Simulation summary

A Ru atom (bonded to H and 6 C, and to 3 Rh of the surface) of intact adsorbed Ru(EtCp)2 on clean (111) surface of rhodium (areal coverage of 1.01 per square nanometer) was studied in RPBE ΔSCF on r²SCAN+rVV10 geometries (remark: not checked against measurements; partly dissociated, with a bond stretched by over 18%; less sure for a transition metal in a compound), where its core-level Ru 3d5/2 binding-energy shift (relative to Ru bonded to 10 C in gaseous Ru(EtCp)2, after adding the adsorbate-free surface's work function) equals -0.75 eV. Within r²SCAN ΔSCF on r²SCAN+rVV10 geometries, a Ru atom (in O4Ru; bonded to 4 O) of reacted RuO4 (inserted into a surface Si-Si bond) on adsorbate-free Si(100) with buckled Si-Si dimers in a p(2×2) arrangement (areal coverage of 0.85 per square nanometer) (remark: not checked against measurements; other products may be lower; less sure, as electrons probably drifted into a level that the hole pulls down; about the mean of a spin-split line; less sure for a transition metal in a compound) is found to have a Ru 3d5/2 BE shift from Ru with 4 bonded O neighbors in RuO4 vapor of -9.69 eV and a final-state contribution to the Ru 3d5/2 core-level shift relative to Ru bonded to 4 O in gas-phase RuO4 of -3.95 eV.